Calculated properties

amorphous SiO2 with 4.1 OH per nm², reaction O-[C4H12NSi]* + MoOF4 → O-MoOF3* + [C4H12NSi]F at a full inhibitor layer of bis(dimethylamino)dimethylsilane (bound by SiMe2(NMe2)2 + H* → SiC4H12N* + C2H7N; 2.1 per nm²), 1.45 nm² cell, gas at 10 Pa / transition-state theory on HSE06-D3(BJ)//r²SCAN+rVV10 (remark: not checked against measurements; one patch of a glass that a learned potential made; the slab has a lower form; with estimated vibrations) / log10 k<sub>fwd</sub> (k<sub>fwd</sub> in s⁻¹, adsorbed reactant) at 400 °C -3.2
amorphous Si<sub>3</sub>N<sub>4</sub>, surface groups: 4.3 NH<sub>2</sub>/nm² + 4.3 NH/nm², reaction Mo(CO)6 → Mo(CO)5* + CO at a full inhibitor layer of butanoic acid (bound by nPrCOOH + NH2* → C4H7O2* + NH3; 4.3 per nm²), cell footprint 1.16 nm², gas pressure set to 10 Pa / transition-state theory on rev-vdW-DF2//r²SCAN+rVV10 (remark: not checked against measurements; its edge-sharing tetrahedra may be unusually reactive; one patch of a glass that a learned potential made; the slab has a lower form; with estimated vibrations) / log10 k<sub>fwd</sub> (k<sub>fwd</sub> in s⁻¹, adsorbed reactant) at 250 °C -12.8
clean Ru(0001), reaction [C4H4S]* + Ru(tmm)(CO)3 → [C4H4S]Ru(tmm)(CO)2* + CO (Ru(tmm)(CO)3 = tricarbonyl(trimethylenemethane)ruthenium) at a full inhibitor layer of thiophene (bound by thiophene → C4H4S*; 2.5 per nm²), cell footprint 1.57 nm², gas pressure set to 10 Pa / transition-state theory on optB88-vdW//r²SCAN+rVV10 (remark: not checked against measurements; an unconfirmed saddle; with estimated vibrations) / log10 k<sub>fwd</sub> (k<sub>fwd</sub> in s⁻¹, adsorbed reactant) at 250 °C 5.4
OH-terminated amorphous HfO<sub>2</sub> (6.7 OH nm⁻²), reaction O-[C3H9Si]* + Hf(NMe2)4 → O-Hf(NMe2)3* + [C3H9Si]NMe2 (Hf(NMe2)4 = tetrakis(dimethylamido)hafnium) at a full inhibitor layer of hexamethyldisilazane (bound by SiMe3(NHSiMe3) + H* → SiC3H9* + SiC3H11N; 2.5 per nm²), less one molecule per cell,, cell footprint 1.19 nm², gas pressure set to 10 Pa / transition-state theory on rev-vdW-DF2//r²SCAN+rVV10 (remark: not checked against measurements; from a constrained structure, not a true saddle; one patch of a glass that a learned potential made; other bonds change too; with estimated vibrations) / log10 k<sub>fwd</sub> (k<sub>fwd</sub> in s⁻¹, adsorbed reactant) at 250 °C -2.5
OH-terminated amorphous Al<sub>2</sub>O<sub>3</sub> (7.2 OH nm⁻²), reaction [C2H2N3]H* + MoCl5 → [C2H2N3]MoCl4* + HCl at a full inhibitor layer of 1,2,4-triazole (bound by triazole + OH* → C2H2N3* + H2O; 2.7 per nm²), cell footprint 1.11 nm², gas pressure set to 10 Pa / transition-state theory on optB88-vdW//r²SCAN+rVV10 (remark: not checked against measurements; one patch of a glass that a learned potential made; the slab has a lower form; with estimated vibrations) / log10 k<sub>fwd</sub> (k<sub>fwd</sub> in s⁻¹, adsorbed reactant) at 400 °C -7.4